Calculated properties

When gaseous Sn(hmds) (name: (bis(trimethylsilyl)amido)tin) is calculated with G0W0@ωB97X-D3(BJ)//ωB97X-D3(BJ) (remark: not checked against measurements), the binding energy of occupied level 19 counted down from the HOMO, degenerate levels counted once is 24.6 eV.

When gaseous SiMe3(hfac) (name: (hexafluoroacetylacetonato)trimethylsilane) is calculated with G0W0@ωB97X-D3(BJ)//ωB97X-D3(BJ), the binding energy of occupied level 19 counted down from the HOMO, degenerate levels counted once is 17.3 eV, the binding energy of occupied level 20 counted down from the HOMO, degenerate levels counted once is 18.5 eV and the binding energy of occupied level 21 counted down from the HOMO, degenerate levels counted once is 19.8 eV.

When gaseous NbCl5(NMe3) (name: pentachloro(trimethylamine)niobium) is calculated with G0W0@ωB97X-D3(BJ)//ωB97X-D3(BJ) (remark: not checked against measurements), the binding energy of occupied level 19 counted down from the HOMO, degenerate levels counted once is 29.7 eV.

When gaseous W(NtBu)(NMe2)2 (name: (tert-butylimido)bis(dimethylamido)tungsten) is calculated with G0W0@ωB97X-D3(BJ)//ωB97X-D3(BJ) (remark: not checked against measurements), the binding energy of occupied level 19 counted down from the HOMO, degenerate levels counted once is 20.1 eV, the binding energy of occupied level 20 counted down from the HOMO, degenerate levels counted once is 22.1 eV, the binding energy of occupied level 21 counted down from the HOMO, degenerate levels counted once is 22.8 eV, the binding energy of occupied level 22 counted down from the HOMO, degenerate levels counted once is 22.9 eV, the binding energy of occupied level 23 counted down from the HOMO, degenerate levels counted once is 26.4 eV and the binding energy of occupied level 24 counted down from the HOMO, degenerate levels counted once is 27.4 eV.

When gaseous NbCl4(OiPr) (name: tetrachloro(isopropoxo)niobium) is calculated with G0W0@ωB97X-D3(BJ)//ωB97X-D3(BJ) (remark: not checked against measurements), the binding energy of occupied level 19 counted down from the HOMO, degenerate levels counted once is 24.7 eV, the binding energy of occupied level 20 counted down from the HOMO, degenerate levels counted once is 25.1 eV, the binding energy of occupied level 21 counted down from the HOMO, degenerate levels counted once is 25.2 eV and the binding energy of occupied level 22 counted down from the HOMO, degenerate levels counted once is 31.3 eV.

When gaseous Ru(Me-amd)(CO)2 (name: dicarbonyl(N,N'-dimethylacetamidinato)ruthenium) is calculated with G0W0@ωB97X-D3(BJ)//ωB97X-D3(BJ) (remark: not checked against measurements), the binding energy of occupied level 19 counted down from the HOMO, degenerate levels counted once is 17.4 eV, the binding energy of occupied level 20 counted down from the HOMO, degenerate levels counted once is 18.5 eV, the binding energy of occupied level 21 counted down from the HOMO, degenerate levels counted once is 21.2 eV, the binding energy of occupied level 22 counted down from the HOMO, degenerate levels counted once is 23.0 eV, the binding energy of occupied level 23 counted down from the HOMO, degenerate levels counted once is 23.9 eV and the binding energy of occupied level 24 counted down from the HOMO, degenerate levels counted once is 26.5 eV.

We ran G0W0@ωB97X-D3(BJ)//ωB97X-D3(BJ) on gaseous Ni(O2CH)2 (name: bis(formato)nickel) (remark: not checked against measurements; a ground state's spin is unsure) and found that its binding energy of occupied level 19 counted down from the HOMO, degenerate levels counted once is 16.9 eV, its binding energy of occupied level 20 counted down from the HOMO, degenerate levels counted once is 17.1 eV, its binding energy of occupied level 21 counted down from the HOMO, degenerate levels counted once is 17.4 eV, its binding energy of occupied level 22 counted down from the HOMO, degenerate levels counted once is 17.5 eV, its binding energy of occupied level 23 counted down from the HOMO, degenerate levels counted once is 17.6 eV and its binding energy of occupied level 24 counted down from the HOMO, degenerate levels counted once is 20.8 eV.

We ran G0W0@ωB97X-D3(BJ)//ωB97X-D3(BJ) on gaseous FeCpH(CO) (name: carbonyl(cyclopentadienyl)hydridoiron) (remark: not checked against measurements) and found that its binding energy of occupied level 19 counted down from the HOMO, degenerate levels counted once is 18.3 eV, its binding energy of occupied level 20 counted down from the HOMO, degenerate levels counted once is 19.0 eV, its binding energy of occupied level 21 counted down from the HOMO, degenerate levels counted once is 22.9 eV, its binding energy of occupied level 22 counted down from the HOMO, degenerate levels counted once is 27.4 eV and its binding energy of occupied level 23 counted down from the HOMO, degenerate levels counted once is 34.8 eV.

We ran G0W0@ωB97X-D3(BJ)//ωB97X-D3(BJ) on gaseous W(vtms)(CO)4 (name: tetracarbonyl(vinyltrimethylsilane)tungsten) (remark: not checked against measurements) and found that its binding energy of occupied level 19 counted down from the HOMO, degenerate levels counted once is 16.1 eV, its binding energy of occupied level 20 counted down from the HOMO, degenerate levels counted once is 16.7 eV, its binding energy of occupied level 21 counted down from the HOMO, degenerate levels counted once is 17.8 eV, its binding energy of occupied level 22 counted down from the HOMO, degenerate levels counted once is 18.3 eV, its binding energy of occupied level 23 counted down from the HOMO, degenerate levels counted once is 18.8 eV and its binding energy of occupied level 24 counted down from the HOMO, degenerate levels counted once is 19.4 eV.